Within r2SCAN+rVV10, the reaction Si-CH3 + HBr → Si-Br + CH4 of one molecule with one Si-CH3 bond in hydrogenated a-SiCN containing 39 atom % H (Si$_{36}$N$_{22}$C$_{28}$H$_{54}$ supercell) (at one 1.87 Å bond picked for a low product, with the attacked Si bonded to 2 N and 2 C, and the leaving C to 3 H and 1 Si at angles of 110°, 111° and 113° to the bond, with the molecule beside it, before it reacts) (remark: the glass is a bond-switching model) is found to have a distance from the attacked Si to the leaving C of 1.89 Å, a distance from the attacked Si to the molecule's Br of 3.91 Å, a distance from the molecule's Br to the transferred H of 1.43 Å and a distance from the leaving C to the transferred H of 2.04 Å.